DFT results

(010)-oriented TaScO₄ surface (Pmn2₁), 12.6 Å film
functional: GGA-PBEsol
ionisation energy: 7.01 eV

Rb2SnZn2Te4 (C2/m), (010) surface, 6.7 Å film
functional: HSE
ionisation energy: 3.47 eV

SbAsTe₃ (Pnma), sheet, 2 layers
functional: r2SCAN+D3(BJ)
ionisation energy: 4.93 eV

TiBr2 (C2/m), sheet, 3 layers
functional: rev-vdW-DF2
ionisation energy: 4.51 eV

(10-11)-oriented hexagonal Gd₂O₂S surface (P-3m1), 11.8 Å film
functional: GGA-PBEsol
ionisation energy: 2.12 eV

(001)-oriented monoclinic wolframite-type WCuO₄ surface (P2/c), 5.0 Å film
functional: GGA-PBEsol
remark: not the ground state
ionisation energy: 7.16 eV

cotunnite-type MnF2 (Pnma), (001) surface, 10.3 Å film
functional: GGA-PBEsol
remark: not the ground state; doubtful: the cells may differ in a second way, such as a distortion that only some of them made, so their differences needn't come from the stated change
ionisation energy: 5.34 eV

Pt₂HfS₆ (R-3), sheet, 3 layers
functional: vdW-DF3-opt1
ionisation energy: 6.13 eV

(001)-oriented FeTeO₃F surface (P2₁/c), 6.2 Å film
functional: r²SCAN
remark: not the ground state
ionisation energy: 5.56 eV

TeO2 (Fdd2), (010) surface, 10.6 Å film
functional: HSEsol+SOC
ionisation energy: 6.77 eV

SnVS₄ (Pmn2₁), sheet, 1 layer
functional: HSE06+D3(BJ)
remark: doubtful
ionisation energy: 6.72 eV

(010)-oriented Cd₃S₂Te surface (Imm2), 19.3 Å film
functional: r²SCAN
ionisation energy: 5.49 eV

(100)-oriented Bi₂O₂Se surface (C2/c), 16.5 Å film
functional: r2SCAN+D4
ionisation energy: 4.56 eV
measured: Bi2O2Se (I4/mmm): ionisation energy = 5.1 eV (n-type, valence band level)

(100)-oriented CdBe₄Te₅ surface (I-4m2), 4.1 Å film
functional: HISS+SOC
ionisation energy: 5.52 eV

ordered GaSe₀.₅S₀.₅, neutral selenium antisite on the gallium site (Se_Ga) (next to 1 Ga, 1 S and 2 Se) in a sheet, 32-atom cell
functional: HSE
remark: doubtful
ionisation energy: 5.92 eV

(100)-oriented Tl₄HgS₂ surface (P-1), 3.9 Å film
functional: GGA-PBEsol
ionisation energy: 4.41 eV

RbTlS (P3m1), (11-20) surface, 4.3 Å film
functional: HISS
ionisation energy: 4.24 eV

(010)-oriented CdTe surface (Pbca), 4.6 Å film
functional: HSE
ionisation energy: 6.15 eV
measured: CdTe (F-43m): ionisation energy = 5.7 eV

(001)-oriented AlGa₂ScO₆ surface (C2/c), 7.7 Å film
functional: r2SCAN+rVV10
ionisation energy: 6.73 eV

ZnPbTe₂, neutral vacancy on the tellurium sublattice (V_Te) (next to 3 Pb) in a sheet, 36-atom cell
functional: r²SCAN
remark: doubtful
ionisation energy: 5.18 eV

(11-20)-oriented Sn₂CdPb₂S₅ surface (R-3m), 6.1 Å film
functional: HSE03
ionisation energy: 4.65 eV

CdSn3Se4 (R-3m), (10-10) surface, 6.0 Å film
functional: r²SCAN
ionisation energy: 4.81 eV

Hf3Zr2S2Se8, sheet
functional: revTPSS
ionisation energy: 5.82 eV

CaTaNO2 (I4/mcm), (100) surface, 10.9 Å film
functional: r²SCAN
ionisation energy: 5.16 eV

(010)-oriented ZnO surface (Pbca), 9.6 Å film
functional: vdW-DF2
ionisation energy: 6.36 eV
measured: ZnO (P63mc): ionisation energy = 7.82 eV (photoemission threshold)

(100)-oriented GeO₂ surface (Pnma), 4.8 Å film
functional: LDA
ionisation energy: 7.60 eV

(110)-oriented Ge₂Si surface (Cmc2₁), 11.8 Å film, hydrogen-capped
functional: TASK
ionisation energy: 4.52 eV

(110)-oriented ZnCN₂ surface (I-42d), 9.3 Å film
functional: HISS
ionisation energy: 7.42 eV

(001)-oriented GaKH₂ surface (Cmcm), 13.5 Å film
functional: HSE
ionisation energy: 2.84 eV

(10-10)-oriented Pt₂CoO₆ surface (P-31m), 13.2 Å film
functional: HISS
ionisation energy: 5.50 eV

(010)-oriented ordered Ga₀.₆Al₀.₄P surface (Imm2), 9.6 Å film
functional: HSEsol
ionisation energy: 6.08 eV

(11-20)-oriented ordered Mg₀.₅Cd₀.₂₅Zn₀.₂₅Se surface (P3m1), 6.3 Å film
functional: r2SCAN+D3(BJ)-ATM
ionisation energy: 6.13 eV